Calculations on an O atom (neighbours Ga at 1.89 Å (which has 4 O), Ga at 2.00 Å (3 O), In at 2.16 Å (5 O); 2.86 Å from the defect) at an O vacancy (charge 0; the missing O was bonded to 1 Ga and 2 Zn; nearest metals Ga at 1.4 Å, Zn at 1.6 Å, Zn at 2.4 Å, Zn at 3.2 Å and In at 3.5 Å) in InGaZnO₄ in a low-density amorphous state at 5.24 g/cm³ with HSE06 on r2SCAN geometries (remark: such values missed their lab check; a learned potential made the glass; the sign means little, as η is near 1) yield a ¹⁷O quadrupolar coupling constant C_Q of 6.33 MHz and a quadrupolar asymmetry of 0.89.